MoTe2, sheet; PBE0@PBE; theoretical band gap Eg: 2.29 eV